Simulation summary

- Hf₂Zr₂VSe₁₀ (C2/m, no. 12): SOGGA electronic density of states near the Fermi level (within about 0.4 eV) 0.335 states/eV per atom, electron spin polarization in an energy window around E_F 59.24 %, largest atomic spin magnetic moment 1.274 Bohr magnetons